the gas-phase reaction MoCl4(NMe2) → MoCl3(NMe2) + Cl / ωB97M(2)//PBE0-D3(BJ) / bond dissociation enthalpy at 298 K: 234.9 kJ mol⁻¹
amorphous phase of ZrSiO4, reaction Zr-O + H2O → Zr-OH + H-O of one molecule with one Zr-O bond, single representative site, r(Zr–O) = 2.23 Å, 7 O on the attacked Zr, 4 Zr on the leaving O, angles to the bond 97°/109°/140° / r2SCAN+rVV10 (remark: a learned potential made the glass; other bonds change too; rough, as the saddle's unstable mode wasn't resolved; the attacked bond doesn't fully break) / ZPE of the transition state minus that of the free gas and the empty glass: 0.06 eV